Calculated properties

1. Be₃SiPS₂Cl₃ in C222: r2SCAN+rVV10 net magnetization 0.00 μB/atom
2. InGa3O6 in Cm: r2SCAN net magnetization 0.00 μB/atom
3. Ag₁₅InSn₇TcSe₈S₁₆ in P1: r2SCANh (remark: the magnetic order is undecided) net magnetization 0.10 μB/atom
4. NbO(AsO₄) in P4/n: r2SCAN0 net magnetization 0.00 μB/atom
5. WMoO₆ in P1̄: r2SCAN net magnetization 0.00 μB/atom
6. SrZr₂N₃ in P6₃/mmc: r2SCAN net magnetization 0.00 μB/atom
7. K2Ti4O9 in P-3c1: r2SCAN+rVV10 net magnetization 0.00 μB/atom
8. KTh2O2 in I4/mmm: r2SCAN+rVV10 (remark: the magnetic order is undecided) net magnetization 0.14 μB/atom